Simulation summary

At the r2SCAN meta-GGA level, Y2Rh3PtGe4 in P-4m2, no. 115 shows a bulk modulus of 153 GPa.
According to r2SCAN meta-GGA, Cs2TcF7 in C2/c, no. 15 has an energy of formation of -2.7 eV per atom.
According to r2SCAN meta-GGA, Zr4AuSnC2 in P-6m2 has a mean Bader basin volume (Zr) of 13.8 Å³, a mean Bader basin volume (Au) of 26.8 Å³, a mean Bader basin volume (Sn) of 28.7 Å³ and a mean Bader basin volume (C) of 14.9 Å³.
According to r2SCAN meta-GGA, CaHfRuO6 in P-31c has a Curie temperature of 226 K, a mean field temperature of 290 K, a Curie Weiss temperature of 290 K and a magnon bandwidth of 103 meV.
At the r2SCAN+SOC level, C3H5CuIN3S in P21/c shows a valence spin splitting of 0.00 meV, a valence spin splitting coefficient α of 0.00 eV Å, a conduction spin splitting of 0.00 meV and a conduction spin splitting coefficient α of 0.00 eV Å.
At the r2SCAN shifted to the HSE06 gap level, AgCd2WO6 in C2/m, no. 12 shows a refractive index at 589 nm (nearly perpendicular to the ac plane) of 1.79, a refractive index at 589 nm (at 11° from c) of 1.60 and a refractive index at 589 nm (nearly perpendicular to the bc plane) of 2.32.
According to r2SCAN+U, NaCr2MoF8 in C2/m, no. 12 has a distance to the next valence band of its spin of 0.00 eV.
According to HSE06 hybrid DFT, NaCuH3 in P-1, no. 2 has a calculated band gap of 2.5 eV.
At the r2SCAN meta-GGA level, Ca2(C2O4)Cl2·2H2O in C2/m, no. 12 shows a hole mass (along b) of 2.5 m_e, a hole mass (at 8° from the normal to the bc plane) of 13 m_e and a hole mass (at 8° from c) of 18 m_e.
At the r2SCAN meta-GGA level, Ba2PtAg3In4 in P-4m2, no. 115 shows a resistivity times mean free path along worst axis of 27.7 ×10⁻¹⁶ Ω m².
At the r2SCAN meta-GGA level, Nb4N5 in I4/m shows an interband ε2 (0.5 eV) of 1.1, an interband ε2 (0.75 eV) of 6.7, an interband ε2 (1 eV) of 14, an interband ε2 (1.25 eV) of 25, an interband ε2 (1.5 eV) of 30 and an interband ε2 (2 eV) of 23.
At the r2SCAN meta-GGA level, Ir2Al8Si in C2/m, no. 12 shows a bulk modulus of 139 GPa.